DFT results

Mg2ScS3 (P-3m1) by DFT (r2SCAN) -> absorption cross section per unit volume of a small sphere in water from 400 to 700 nm 3.3 μm²/μm³, absorption cross section per unit volume of a small sphere in water from 700 to 1350 nm 19 μm²/μm³
BaMnS2 (Pnma) by r2SCAN+rVV10 -> largest magnetic moment from the spin density integrated over an atomic sphere 3.98 μ_B, energy of the most stable non-altermagnetic spin configuration with respect to the most stable altermagnetic one -65 meV per magnetic atom
BiCrSbO6 (P42nm) by r2SCAN+U -> electron eff. mass (ab plane) 0.48 m_e, me* along c 1.5 m_e
TlZnInCl4 (P21/m) by r2SCAN+rVV10 -> C11 29.2 GPa, C12 9.0 GPa, C13 13.1 GPa, C22 34.2 GPa, C23 10.3 GPa, C33 35.0 GPa